DFT results

Si(110) slab with H atoms on the remaining surface sites, band of the Ge-H stretch of GeH bonded to Ge and two Si (one mode per cell) at the reacting site before the step Cl* + H* → HCl(g) (at two bonded surface atoms (Ge-Cl and Ge-H)), lateral cell size 1.3 nm²; r2SCAN+rVV10; harmonic frequency 2077 1/cm; Morse-corrected vibrational frequency 1996 1/cm; vibrational wavenumber in the harmonic approximation with hydrogen exchanged for deuterium 1478 1/cm